Simulation summary

At the r2SCAN meta-GGA level, cubic SrNbO$_3$ shows a nearest neighbours (Nb–O) of 2.02 Å and a nearest neighbours (Sr–O) of 2.86 Å. According to HSE06 + SOC, holes in cubic K$_2$Sn$_2$O$_3$ has a Seebeck coefficient at 600 K (doping 1e+18 per cm³) of 411 μV/K, a Seebeck coefficient at 600 K (doping 1e+19 per cm³) of 221 μV/K and a Seebeck coefficient at 600 K (doping 1e+20 per cm³) of 78 μV/K.